Simulation summary

oxygen atom at a regular site near the amorphous Al2O3/amorphous In3GaZn2O8 interface, 2.1 Å into the amorphous Al2O3 from interface 2, total charge +1, reaction: O-H → H on another O, sought towards the channel's middle
functional: DFT-r2SCAN
remark: one path at one site in one model; only H's modes are counted; not checked against measurements
zero-point energy correction to the forward activation energy, with hydrogen: -0.125 eV
ZPE correction to the forward barrier (D): -0.088 eV
zero-point shift of the backward barrier, protium: -0.145 eV
zero-point correction to the reverse barrier with deuterium: -0.102 eV
ΔE_ZPE (reaction, H): 0.020 eV
ZPE correction to the reaction energy (D): 0.014 eV

missing O atom near the interface of noncrystalline SiO2 with the β-Ga2O3(-201) surface, 1.0 Å into the β-Ga2O3 from interface 1, total charge +1, reaction: H in the O vacancy → the vacancy + H on a nearby anion
functional: DFT-r2SCAN
remark: one path at one site in one model; only H's modes are counted; not checked against measurements
zero-point energy correction to the forward activation energy, with hydrogen: -0.052 eV
ZPE correction to the forward barrier (D): -0.037 eV
zero-point shift of the backward barrier, protium: -0.158 eV
zero-point correction to the reverse barrier with deuterium: -0.111 eV
ΔE_ZPE (reaction, H): 0.106 eV
ZPE correction to the reaction energy (D): 0.075 eV